[Co(CN)(H₂O)₅]+ in water, octahedral, quartet, ligand bound by 1 C; ligand, in any protonation state: cyanide
functional: ωB97M-V/SMD//B3LYP-D4 with no outer waters
Wiberg bond order of the Co–C bond to the ligand: 0.38
min. Co–O(aqua) Wiberg bond order (WBO): 0.13
highest WBI among the Co–H2O bonds: 0.15